DFT results

Q: What does vdW-DF3-opt2 give for lithium gallium sulfide (LiGaS2) (I-42d, tetragonal)?
A: The electron effective mass m* is 0.34 mₑ.